Computed values

When the polar AbA BcB configuration of parallel bilayer MoS$_2$ (planes listed from the bottom, A/B/C for anions, doped via symmetric top and back gates, Fermi-Dirac smearing of 300 K, atomic coordinates frozen) is calculated with r²SCAN+rVV10 (remark: not checked against measurements), the share of the carriers on layer 1 from the bottom with 3×10¹³ holes per cm² is 0.47, the share of the carriers on layer 2 from the bottom with 3×10¹³ holes per cm² is 0.53, the share of the carriers on layer 1 from the bottom with 1×10¹³ holes per cm² is 0.47, the share of the carriers on layer 2 from the bottom with 1×10¹³ holes per cm² is 0.53, the share of the carriers on layer 1 from the bottom with 0.3×10¹³ holes per cm² is 0.47 and the share of the carriers on layer 2 from the bottom with 0.3×10¹³ holes per cm² is 0.53.

We ran DFT (LDA) on a 3-layer stack of BN in Ab Bc Ab stacking (sites lettered from the bottom, anions in capitals, doped by two symmetric gates, carriers at 300 K, atoms held fixed) (remark: not checked against measurements) and found that its share of the carriers on layer 1 from the bottom with 3×10¹³ holes per cm² is 0.46, its share of the carriers on layer 2 from the bottom with 3×10¹³ holes per cm² is 0.07, its share of the carriers on layer 3 from the bottom with 3×10¹³ holes per cm² is 0.46, its share of the carriers on layer 1 from the bottom with 1×10¹³ holes per cm² is 0.46, its share of the carriers on layer 2 from the bottom with 1×10¹³ holes per cm² is 0.07 and its share of the carriers on layer 3 from the bottom with 1×10¹³ holes per cm² is 0.46.

When a 4-layer stack of H-MoTe2 in AbA BcB AbA BcB stacking (sites lettered from the bottom, anions in capitals, doped by two symmetric gates, carriers at 300 K, atoms held fixed) is calculated with DFT (LDA) (remark: not checked against measurements), the share of the carriers on layer 1 from the bottom with 3×10¹³ holes per cm² is 0.20, the share of the carriers on layer 2 from the bottom with 3×10¹³ holes per cm² is 0.30, the share of the carriers on layer 3 from the bottom with 3×10¹³ holes per cm² is 0.23, the share of the carriers on layer 4 from the bottom with 3×10¹³ holes per cm² is 0.27, the share of the carriers on layer 1 from the bottom with 1×10¹³ holes per cm² is 0.16 and the share of the carriers on layer 2 from the bottom with 1×10¹³ holes per cm² is 0.34.

We ran rev-vdW-DF2 on an antiparallel bilayer of HfSe2 in AbC AcB stacking (sites lettered from the bottom, anions in capitals, doped by two symmetric gates, carriers at 300 K, atoms held fixed) (remark: not checked against measurements) and found that its share of the carriers on layer 1 from the bottom with 3×10¹³ holes per cm² is 0.57, its share of the carriers on layer 2 from the bottom with 3×10¹³ holes per cm² is 0.43, its share of the carriers on layer 1 from the bottom with 1×10¹³ holes per cm² is 0.66, its share of the carriers on layer 2 from the bottom with 1×10¹³ holes per cm² is 0.34, its share of the carriers on layer 1 from the bottom with 0.3×10¹³ holes per cm² is 0.74 and its share of the carriers on layer 2 from the bottom with 0.3×10¹³ holes per cm² is 0.26.

We ran rev-vdW-DF2 with spin-orbit coupling on bilayer α-In$_2$Se$_3$ with oppositely polarized layers (tetrahedral sides outward) in AbBcA BaCcB registry (planes listed from the bottom, A/B/C for anions, doped via symmetric top and back gates, Fermi-Dirac smearing of 300 K, atomic coordinates frozen) (remark: not checked against measurements) and found that its share of the carriers on layer 1 from the bottom with 3×10¹³ holes per cm² is 0.53, its share of the carriers on layer 2 from the bottom with 3×10¹³ holes per cm² is 0.47, its share of the carriers on layer 1 from the bottom with 1×10¹³ holes per cm² is 0.54, its share of the carriers on layer 2 from the bottom with 1×10¹³ holes per cm² is 0.46, its share of the carriers on layer 1 from the bottom with 0.3×10¹³ holes per cm² is 0.55 and its share of the carriers on layer 2 from the bottom with 0.3×10¹³ holes per cm² is 0.45.

When a 3-layer stack of MoSe2 in AbA CaC AbA stacking (sites lettered from the bottom, anions in capitals, doped by two symmetric gates, carriers at 300 K, atoms held fixed) is calculated with r²SCAN+rVV10 (remark: not checked against measurements), the share of the carriers on layer 1 from the bottom with 3×10¹³ holes per cm² is 0.25, the share of the carriers on layer 2 from the bottom with 3×10¹³ holes per cm² is 0.49, the share of the carriers on layer 3 from the bottom with 3×10¹³ holes per cm² is 0.25, the share of the carriers on layer 1 from the bottom with 1×10¹³ holes per cm² is 0.23, the share of the carriers on layer 2 from the bottom with 1×10¹³ holes per cm² is 0.54 and the share of the carriers on layer 3 from the bottom with 1×10¹³ holes per cm² is 0.23.